Computed values

r²SCAN+U run on CrIn3O6 (R-3), at T = 300 K finished: cubic force at classical thermal amplitudes (% of harmonic) = 15, 4ph percentage of the scattering rate of heat-carrying modes = 3, percentage contribution of tunneling to thermal conductivity = 3